Pb$_{3}$Cu$_{2}$Si$_{2}$S$_{8}$ [C2] by r2SCAN+rVV10 => electron band mass 0.60 m₀
LiAgI2 [I41/amd], interstitial H by the study of a defect in HSE06 (on r2SCAN+rVV10's structures) => HSE06 donor charge transition level below the conduction band minimum 1.36 eV, HSE06 defect acceptor level above the VBM 1.04 eV, distance of the deepest charge transition level from the closer band edge, calculated with HSE06 1.04 eV